Simulation summary

a 6-atom Re cluster on β-Si3N4(10-10) with 4.5 NH2 and 4.5 NH per nm², lowest form found, unreacted with the surface by HSE06+D3(BJ)//r2SCAN+rVV10 (remark: the same calculation in r2SCAN+rVV10 missed its lab check; may include a change of the surface itself; rests on an intact structure that is metastable against reacting with the surface) -> splitting energy into 4-atom + 2-atom adsorbed clusters 7.02 eV
Pd_6 cluster on monolayer MoTe₂, most stable cluster geometry obtained, surface reaction not included by HSE06+D3(BJ)//r2SCAN+rVV10 (remark: the same calculation in r2SCAN+rVV10 missed its lab check; rests on an intact structure that is metastable against reacting with the surface) -> splitting energy into 4-atom + 2-atom adsorbed clusters 0.55 eV
a 6-atom Mn cluster on bare RuAl(110), lowest form found, unreacted with the surface by r2SCAN+rVV10 (remark: this method missed its lab check; a larger cell may hold a lower, longer shape; the program warned about an electronic state; the slab's magnetism may be an artefact) -> splitting energy into 4-atom + 2-atom adsorbed clusters 0.41 eV
a 6-atom Mo cluster on bare α-MoO3(010), lowest form found, unreacted with the surface by rev-vdW-DF2 (remark: the same calculation in r2SCAN+rVV10 missed its lab check; an atom lies within the surface; includes a change of depth between the clusters; a larger cell may hold a lower, longer shape) -> splitting energy into 4-atom + 2-atom adsorbed clusters -1.28 eV